DFT results

1. Mn2Co2Si in R-3m, #166, (11-20)-oriented surface: r2SCAN meta-GGA work function 4.6 eV
2. CoPd11Si4 in Pm, #6: r2SCAN meta-GGA net moment 0.0 μB/atom
3. NiPd2 in Immm, #71, (101)-oriented surface: r2SCAN meta-GGA surface energy 1.5 J/m2
4. Zr2Mn3Ga in R-3m, #166: r2SCAN meta-GGA density 6.86 g/cm³, energy above competing phases 23 meV/atom, cohesive energy 4.29 eV/atom, states at Fermi level 0.71 per eV per atom